MgO3P (space group R-3)
functional: LDA
harmonic average of the effective mass of holes over crystal directions: 2.694 mₑ

BaPb2S3 (space group Immm)
functional: PBEsol
remark: doubtful
harmonic average of the effective mass of holes over crystal directions: 0.312 mₑ

MgP3SbSn2Zn (space group P1)
functional: r2SCAN
harmonic average of the effective mass of holes over crystal directions: 0.184 mₑ
highest Γ-point phonon frequency of the simulation cell: 363.5 cm-1
mixing energy relative to Zn2Sn2P3Sb and Mg2Sn2P3Sb in the C2 structure: 7.951 meV per atom

HgSeTe3Zn3 (space group Amm2)
functional: r²SCAN+D4+SOC
harmonic average of the effective mass of holes over crystal directions: 0.130 mₑ

Cd5SSe2Te3Zn (space group Cm)
functional: LDA
remark: doubtful: the gap is so narrow that the bands may be inverted
harmonic average of the effective mass of holes over crystal directions: 0.115 mₑ

In2O2Sr2Te3 (space group C2/m)
functional: r2SCAN
harmonic average of the effective mass of holes over crystal directions: 0.340 mₑ

W2STeSe2 (space group Cm)
functional: rVV10
remark: doubtful: it relaxed to a cell whose proportions differ from the given one's by over 8%
harmonic average of the effective mass of holes over crystal directions: 0.916 mₑ
modulus of rigidity (Hill average): 32.70 GPa
VRH-averaged elastic modulus E: 80.47 GPa
highest Γ-point phonon frequency of the simulation cell: 381.1 cm-1
mixing energy relative to W2STe3 and W2SSe3 in the P3m1 structure: 7.151 meV per atom
ν_VRH: 0.230

Rb2CaF4 (space group I4/mmm)
functional: r²SCAN+D3(BJ)
remark: doubtful
harmonic average of the effective mass of holes over crystal directions: 5.241 mₑ

N2SiZn (space group R-3m)
functional: PBEsol
harmonic average of the effective mass of holes over crystal directions: 0.665 mₑ
modulus of rigidity (Hill average): 126.6 GPa
VRH-averaged elastic modulus E: 325.4 GPa
second-order elastic constant C11: 547.2 GPa
second-order elastic constant C12: 133.3 GPa

Br2Cl2CsLi2Rb (space group Amm2)
functional: MS1
remark: doubtful
harmonic average of the effective mass of holes over crystal directions: 2.602 mₑ

MoO6Sc2 (space group I-42m)
functional: vdW-DF-cx
harmonic average of the effective mass of holes over crystal directions: 1.964 mₑ

CdMg2Se4Zn (space group I-42m)
functional: TASK
harmonic average of the effective mass of holes over crystal directions: 0.503 mₑ

Cs3Na2RbSb2 (space group P3m1)
functional: LDA
remark: doubtful
harmonic average of the effective mass of holes over crystal directions: 2.175 mₑ

Mg3HgS4 (space group Cmmm)
functional: TPSS
remark: doubtful
harmonic average of the effective mass of holes over crystal directions: 0.477 mₑ

Be2Zn3CdSeS3Te2 (space group P1)
functional: PBEsol
remark: doubtful
harmonic average of the effective mass of holes over crystal directions: 0.496 mₑ

Br2ClCs3I3K3 (space group Cm)
functional: LDA
remark: doubtful
harmonic average of the effective mass of holes over crystal directions: 1.476 mₑ